Computed values

Q: What does r2SCAN+rVV10 give for wurtzite Al0.75Sc0.25N with La on 16.7% of the cation sites ((0001) film at +2% biaxial strain, one quasi-random Al28Sc12La8N48 cell, uniform polarization reversal through the layered hexagonal structure)?
A: The average relative displacement of anions and cations on polarization reversal is 0.994 angstrom and the effective anion charge averaged over the switching path is -3.04 e.

Q: What does r2SCAN+rVV10 give for polar orthorhombic (Pca21) HfO2 with Si on 6.25% of the cation sites ((001) film at -2% biaxial strain, one quasi-random Hf30Si2O64 cell, uniform polarization reversal with oxygen crossing the cation planes, through Pbcm)?
A: The average relative displacement of anions and cations on polarization reversal is 0.763 angstrom and the effective anion charge averaged over the switching path is -2.01 e.